Calculated properties

r²SCAN+D3(BJ) gives cadmium incorporated on the calcium sublattice (Cd(Ca)) in rhombohedral CaPtAl2 (No. 160) (sublattice concentration 1/8) (remark: doubtful) a N(E) within ~0.4 eV of E_F of 0.342 states/eV per atom. HSE06+BSE gives rhombohedral Mg3V2O8 (No. 166) a binding energy E_b of the lowest-energy direct exciton of 1.608 eV, an energy of the first bright exciton of 3.508 eV, an absorption edge at α = 10 μm⁻¹ of 3.406 eV, a reflectance at 589 nm of 12.39 % and a refractive index at a wavelength of 589 nm of 2.086. optB88-vdW predicts that a monoclinic Ca2AuGe2(010) slab (No. 12) (t_film = 8.9 Å) (remark: doubtful: it includes the strain energy of another functional's geometry) has a surface energy per unit area of 1.13 J/m². r²SCAN+SOC predicts that the (11-20) surface of Ti4BiN2S (P-6m2) (8.0 Å film) (remark: doubtful: it includes the strain energy of another functional's geometry) has a surface energy per unit area of 1.40 J/m².